orthorhombic IrHfSi2 (Pmn2_1) by PET-MAD-S 1.6 (machine-learned potential) => E_f -0.69 eV per atom
γ-titanium aluminide (P4/mmm) by DFT (PBE) => N(E) within ~0.2 eV of EF 0.899 states/eV per atom, avg. Fermi velocity vF 3.711 10⁵ m/s, shear modulus (VRH average) 69.43 GPa, E_Hill 173.1 GPa, relative energy E_rel (reference: P-6m2 structure) -158.5 meV per atom [expt.: TiAl (L1_0 (gamma), P4/mmm): Young's modulus = 176.9 GPa (polycrystal, 298 K, single-phase, composition off-stoichiometric, as extruded, tensile test); TiAl (γ, P4/mmm): shear modulus = 75.7 GPa (298 K)]